Calculations on a (110) slab of tetragonal intermetallic CaY2Cu [P4/mmm] (film 7.4 angstroms in thickness) with DFT (PBEsol) yield a DOS within ~0.2 eV of EF of 1.154 states/eV per atom.